Q: What does r²SCAN give for SrAl2HfO6 in R32 (at 16 GPa)?
A: The calculated energy gap is 4.57 eV.

Q: What does GW (G₀W₀@PBE) give for rhombohedral In2S3 in R-3m?
A: The calculated energy gap is 1.07 eV.
As measured, In2S3 (β, I41/amd) has a band gap of 2.1 eV (indirect).

Task: estimate the PBE0 result for tetragonal Sc2TaNbO8 in I-4.
Answer: calculated energy gap 5.76 eV

Q: What does HSE06@PBE give for a sheet of SrBi2Te4?
A: The calculated energy gap is 1.72 eV.

Q: What does PBEsol give for monoclinic CoPtAl5 in Cm?
A: The calculated energy gap is 0.00 eV.

Task: estimate the GW (G₀W₀@PBE) result for monoclinic ordered LaCl1.5Br1.5 in Pm (remark: doubtful).
Answer: calculated energy gap 7.76 eV

Q: What does HSE06 give for Pb3Zr2O7 in I4/mmm (at 12 GPa)?
A: The calculated energy gap is 2.99 eV.

Task: estimate the PBE+D3(BJ) result for trigonal Sn2S2SeTe in P3m1 (+2% biaxial strain parallel to (0001), zero out-of-plane strain).
Answer: calculated energy gap 0.00 eV